Computed values

| Formula | System | Method | Remark | ΔH_298 with respect to the isolated reactants [kJ mol⁻¹] |
|---|---|---|---|---|
| reactant adduct of the vapor-phase abstraction step Ta(CH3)3Cl2 + OH → Ta(CH2)(CH3)2Cl2 + H2O | doublet spin state | PBE0-D3(BJ)//ωB97X-D3(BJ) | not checked against measurements | -192.1 |
| an intermediate of the gas-phase ligand exchange Co(CH2CHCH2)(CO)3 + TiCl4 → CoCl(CO)3 + Ti(CH2CHCH2)Cl3 | singlet, with both the old and the new bonds | ωB97M-V//ωB97X-D3(BJ) (ωB97X-V for some structures) | not checked against measurements | 36.0 |
| the reactant complex of the gas-phase protolysis MoF5 + N2H4 → Mo(NH2NH)F4 + HF | doublet | ωB97M-V//ωB97X-D3(BJ) | not checked against measurements | -140.8 |
| reactant complex of the gas-phase abstraction Cu(P(CH3)3)(acac) + OH → Cu(CH3C(O)CHC(CH2)O)(P(CH3)3) + H2O | doublet; acac: acetylacetonate | PW6B95-D3(BJ)//ωB97X-D3(BJ) | not checked against measurements | -196.0 |
| pre-reaction complex of the gas-phase ligand exchange NbF5 + SiCl(CH3)3 → NbClF4 + SiF(CH3)3 | total electron spin 0 | r²SCAN-D4//ωB97X-D3(BJ) | not checked against measurements | -40.3 |
| intermediate along the protonolysis pathway RhClF5(g) + HCl(g) → RhCl2F4(g) + HF(g) | quartet, whose only reacting bonds are the old Rh-F and the new H-F, off the path | r²SCAN-D4//ωB97X-D3(BJ) | not checked against measurements | -41.1 |
| gas-phase RuCl4 + AlI3 ligand-exchange product complex before dissociation into RuCl3I and AlClI2 | total electron spin 0 | r²SCAN-D4//ωB97X-D3(BJ) | not checked against measurements; a ground state's spin is unsure; spin-contaminated | -131.3 |
| product complex of the gas-phase protolysis Nb(N(CH3)2)5 + HI → Nb(N(CH3)2)4I + HN(CH3)2 | total electron spin 0 | r²SCAN-D4//ωB97X-D3(BJ) | not checked against measurements | -134.8 |
| product complex of the gas-phase protolysis Hf(N(CH3)2)3Cp + HI → Hf(N(CH3)2)2CpI + HN(CH3)2 | total electron spin 0 | r²SCAN-D4//ωB97X-D3(BJ) | not checked against measurements | -133.5 |
| the reactant complex of the gas-phase ligand exchange RuF5 + Al(C2H5)3 → Ru(C2H5)F4 + Al(C2H5)2F | quartet | ωB97M-V//ωB97X-D3(BJ) | not checked against measurements | -283.2 |
| the reactant complex of the gas-phase ligand exchange Rh(EtCp)(cod) + AlCl3 → Rh(cod)Cl + Al(EtCp)Cl2 | singlet; cod: 1,5-cyclooctadiene | PBE0-D3(BJ)//ωB97X-D3(BJ) | not checked against measurements | -95.3 |
| reactant-side complex (gas-phase protolysis, TaClF4 + HCl → TaCl2F3 + HF) | total electron spin 0 | PBE0-D3(BJ)//ωB97X-D3(BJ) | not checked against measurements | -23.9 |